Calculated properties

When H2O adsorbed on a full inhibitor layer of butylphosphonic acid (bound by BuPO3H2 + OH* → PC4H10O3* + H2O; 0.7 per nm²) on SiOCH, modeled as methylated amorphous SiO2 with 2.8 Si-CH3 and 1.4 OH per nm² (simulation cell cross-section 1.45 nm²) is calculated with ωB97M-V//r²SCAN+rVV10 (remark: r2SCAN+rVV10 missed its lab check on layers' densities and losses; one patch of a glass that a learned potential made; the slab may have a lower form), the ΔE_ads for the molecularly adsorbed state (negative = stable) is -0.45 eV.
We ran LAK on r²SCAN geometries on a Zn atom (bonded to 4 O; 2.03 Å from the defect) at an O vacancy (charge +2; the missing O was bonded to 1 Ga and 2 Zn; nearest metals Zn at 1.9 Å, Zn at 2.0 Å, Ga at 2.2 Å, Zn at 3.3 Å and Ga at 3.5 Å) in reduced-density amorphous InGaZnO4 (ρ = 5.24 g cm⁻³) (remark: such values missed their lab check; a learned potential made the glass) and found that its ⁶⁷Zn C_Q is 27.2 MHz.